- reaction RhCp(CO)2* → RhCp(CO)* + CO* on Rh(111) precovered with 1.3 (Cp) per nm², supercell area of 1.57 nm²: rev-vdW-DF2 (remark: this method missed its lab check on clean surfaces' barriers; it may split as it lands) activation barrier from the adsorbed reactant 0.12 eV
- reaction Mo(CH3C(CH2)(CH3)N)((CH3)3CN)(N(CH3)2)2* → Mo((CH3)3CN)(N(CH3)2)2* + CH3C(CH2)(CH3)N* on Mo(110): RPBE//rev-vdW-DF2 (remark: only an estimate, as no saddle converged) activation barrier from the adsorbed reactant 0.72 eV